DFT results

When Ba4MgZn3Ge4 (I-42m) is calculated with r2SCAN meta-GGA, the lattice constant a is 6.466 Å, the lattice constant c is 15.46 Å, the density is 5.448 g/cm³ and the mean distance to the nearest neighbour is 2.920 Å.
We ran evGW0@r²SCAN on LiY2AuO2Te2 (P-4m2) (+2.4% axial strain along [100] at fixed cross-section) and found that its calculated smallest direct gap is 2.143 eV.
When ZrReSn2S8 (C2/m) is calculated with HSE12s+SOC, the calculated band gap is 0.0 eV.
When MgTiN2 (R-3m) is calculated with HSE06 hybrid DFT, the calculated band gap is 1.3 eV.
We ran r2SCAN meta-GGA on RhAl3S6 (R-3) ([0001] axis strained uniaxially by +1.6%) and found that its lattice constant a is 5.987 Å, its lattice constant c is 17.09 Å, its density is 3.533 g/cm³, its mean distance to the nearest neighbour is 2.386 Å, its shortest distance from S to its first shell of neighbours is 2.381 Å and its longest distance from S to its first shell of neighbours is 2.442 Å.
When CrTiSiC3 (P3m1) (with the lattice vectors of WTiSiC3) is calculated with r2SCAN meta-GGA, the lowest optical phonon at the zone centre (negative if imaginary) is 91.71 cm⁻¹.
We ran RPA@r²SCAN on W2CuAl (Pmmm) and found that its energy of formation is 0.2 eV per atom.
We ran AM05 on Cd2Zn2S3Te (R3m) (remark: doubtful: it includes the strain energy of another functional's geometry) and found that its energy of formation is -0.5 eV per atom.
When BaCaH2O2At2 (Cm) is calculated with DFT (PBEsol), the lowest optical phonon at the zone centre (negative if imaginary) is 29.50 cm⁻¹.
When LaAg4 (I4/mmm) is calculated with r2SCAN meta-GGA, the density is 8.660 g/cm³, the mean distance to the nearest neighbour is 2.756 Å, the lattice constant a is 6.637 Å, the lattice constant c is 4.965 Å and the mean distance from Ag to its 9 nearest neighbours is 3.011 Å.
We ran r2SCAN meta-GGA on HgZrF6 (R-3) (remark: doubtful: it relaxed to a cell whose proportions differ from the given one's by over 8%) and found that its energy of formation is -3.1 eV per atom.
When ScSn2 (Cmcm) is calculated with HSE06 hybrid DFT (remark: without LO-TO splitting), the top optical phonon is 225 cm⁻¹.
We ran DFT (PBEsol) on NaGaO2 (I-42d) ((100) plane strained biaxially by -2%) (remark: without LO-TO splitting) and found that its top optical phonon is 719 cm⁻¹.
When Hf2TaNbGe2 (Immm) (+4.5% shear, axes [001] and [010]) is calculated with r²SCAN+D3(BJ)-ATM+SOC, the density of states within about 0.2 eV of the Fermi level is 0.429 states/eV per atom, the energy relative to the unstrained cell is 9.714 meV/atom and the shear stress is 3.823 GPa.
When hcp Ir ((11-20) plane strained biaxially by +1.2%) is calculated with optB88-vdW, the calculated band gap is 0.0 eV. Measurements on unstrained Ir (fcc, Fm-3m) find a band gap of 0 eV (a metal, no gap).
When MgScNO (P4/mmm) (at a pressure of 6 GPa) is calculated with r2SCAN meta-GGA, the lattice constant a is 3.084 Å, the lattice constant c is 4.328 Å, the density is 4.004 g/cm³, the mean distance to the nearest neighbour is 2.164 Å, the shortest distance from Mg to its first shell of neighbours is 2.164 Å and the longest distance from Mg to its first shell of neighbours is 2.181 Å.